DFT results

Hf4S5ClSe2 (P3m1), middle dopant–dopant configuration by DFT-r2SCAN (remark: doubtful: it includes the strain energy of another functional's geometry) → E_int of the pair (< 0 for attraction) -0.010 eV